DFT results

Q: What does DFT (r2SCAN) give for TlMn3S5 [P-1]?
A: The mean Bader basin volume V_Bader of Tl is 30.8 Å3, the mean Bader basin volume V_Bader of Mn is 10.0 Å3 and the mean Bader basin volume V_Bader of S is 23.8 Å3.

Task: estimate the r2SCAN+U result for SrAgNiF6 [P21/c].
Answer: shear modulus μ 21.3 GPa, Young's modulus (Y) 57.8 GPa, Poisson's ratio ν 0.36, crystal density 4.93 g/cm³, hydrostatic bulk modulus 67.4 GPa and A_U 1.3

Task: estimate the DFT (r2SCAN) result for Ti4ZnGa11 [P4mm].
Answer: Ti 3d electron count per atom (filled states) 3.1, occupied Ti 3d band center relative to the Fermi level -1.89 eV, Zn 3d electron count per atom (filled states) 9.9, occupied Zn 3d band center relative to the Fermi level -7.70 eV, Ga 4s electron count per atom (filled states) 1.1 and occupied Ga 4s band center relative to the Fermi level -6.76 eV

Q: What does DFT (r2SCAN) give for Y2ScZnC [P4/mmm]?
A: The V_zz(Y) is -20.5 ×10²¹ V/m², the quadrupole asymmetry parameter for yttrium is 0.07, the V_zz(Sc) is -14.6 ×10²¹ V/m², the quadrupole asymmetry parameter for scandium is 0.00, the Sc quadrupolar coupling constant C_Q (absolute value) is 77.6 MHz and the highest zero-field quadrupole resonance frequency of the Sc nuclei is 16.6 MHz.

Q: What does r2SCAN+U give for GdPuO4 [I41/amd]?
A: The ΔE_f is -3.44 eV atom⁻¹.

Task: estimate the hybrid DFT (HSE06) result for Cs3B3O4(OH)4·2H2O [Cmc21].
Answer: computed E_g^dir 6.16 eV and computed E_gap with SO coupling 6.11 eV

Q: What does DFT (r2SCAN) give for Ba2Au3GaSn4 [P-4m2]?
A: The computed band gap is 0.00 eV.

Q: What does DFT (r2SCAN) give for HfPd4Pt4 [I4/mmm]?
A: The Pd quadrupolar coupling constant C_Q (absolute value) is 42.4 MHz and the highest zero-field quadrupole resonance frequency of the Pd nuclei is 12.0 MHz.

Task: estimate the DFT (r2SCAN) result for La4B2N5 [C2/m].
Answer: shear modulus μ 73.7 GPa, Young's modulus (Y) 188 GPa, Poisson's ratio ν 0.27, crystal density 6.53 g/cm³, hydrostatic bulk modulus 137 GPa and A_U 0.25

Task: estimate the DFT (r2SCAN) result for Sc3MgO [Pmmm].
Answer: closest Sc–O contact distance 2.17 Å and closest Sc–Mg contact distance 3.22 Å

Task: estimate the r2SCAN+rVV10 result for Ca(OH)I [C2/m].
Answer: V_zz(Ca) 4.02 ×10²¹ V/m², quadrupole asymmetry parameter for calcium 0.69, Ca quadrupolar coupling constant C_Q (absolute value) 3.96 MHz, highest zero-field quadrupole resonance frequency of the Ca nuclei 0.806 MHz, V_zz(O) 12.3 ×10²¹ V/m² and quadrupole asymmetry parameter for oxygen 0.01

Task: estimate the DFT (r2SCAN) result for Co2Rh4Ir5 [C2/m].
Answer: largest sphere-integrated spin magnetisation 2.06 μ_B